DFT results

Calculations on Mn_{Ge} in argutite (germania) (charge -1, spin 2, about D2h symmetry, nucleus: Ge with 6 O at 1.81 to 1.92 Å, 3.45 Å from the atom with the most spin, mean of 4 alike) with HSE06 hybrid DFT (remark: the isotropic part lacks core polarization) yield a ⁷³Ge hyperfine principal value A_1 (ordered by increasing magnitude) of -1.74 MHz, an intermediate-magnitude principal value of the ⁷³Ge hyperfine tensor of -1.79 MHz and a largest-magnitude principal value of the ⁷³Ge hyperfine tensor of -2.08 MHz.
With DFT (PBEsol), we obtain for Re diffusion along the Σ7 (21-30)[0001] symmetric tilt grain boundary in hcp Ru (remark: the same calculation in r2SCAN missed its lab check) a segregation energy from the energetically most favorable site in bulk ruthenium (negative if exothermic) of -0.17 eV.